Calculated properties

In3Ga4P5As2 in Cm / DFT-r2SCAN / ΔEf: -0.42 eV per atom
niggliite (SnPt) / DFT-PBE (remark: doubtful: it includes the strain energy of another functional's geometry) / ΔEf: -0.57 eV per atom [measured: formation enthalpy = -117 kJ/mol (NiAs type, 298 K)]
Al3GaSbAs3 in Amm2, no. 38 / DFT-r2SCAN / ΔEf: -0.46 eV per atom
SnSSe in C2/m, no. 12, 2D sheet, 1 layer / PET-MAD-S 1.6+D3(BJ) (machine-learned potential) / ΔEf: -0.44 eV per atom